Computed values

Crystal  Space group  Case  Theory  Result
HgBe2Te3  Cmc21  interstitial H  r²SCAN+rVV10, against HSE06's band edges  deepest defect transition level, from the nearer of the VBM and CBM 0.89 eV; donor energy level below the bottom of the conduction band 1.15 eV; acceptor ionization energy 0.89 eV; formation energy of H_i⁺ at the VBM 1.20 eV
tetragonal GaInMgTe₄  I4̄  Sb-for-Te substitution  r²SCAN+rVV10, against HSE06's band edges  deepest defect transition level, from the nearer of the VBM and CBM 0.81 eV; donor energy level below the bottom of the conduction band 2.09 eV; antimony acceptor depth relative to the valence band edge 0.81 eV
In6Al6SbAs11  P2221  interstitial H  r²SCAN+rVV10, against HSE06's band edges  deepest defect transition level, from the nearer of the VBM and CBM 0.36 eV; donor energy level below the bottom of the conduction band 0.72 eV; acceptor ionization energy 0.36 eV; formation energy of H_i⁺ at the VBM 1.50 eV
orthorhombic BeZn₂CdTe₄  Pmc2₁  H interstitial defect  r²SCAN+rVV10, against HSE06's band edges  deepest defect transition level, from the nearer of the VBM and CBM 0.86 eV; donor energy level below the bottom of the conduction band 1.68 eV; acceptor ionization energy 0.86 eV; formation energy of H_i⁺ at the VBM 1.23 eV